Computed values

When SrMgPt (P4/nmm) is calculated with r²SCAN, the ρλ figure of merit along the worst transport axis is 38.6 ×10⁻¹⁶ Ω m².
We ran r²SCAN on lanthanum nickel platinum carbide (La2NiPtC) (P4/mmm, #123) and found that its ρλ figure of merit along the worst transport axis is 22.5 ×10⁻¹⁶ Ω m².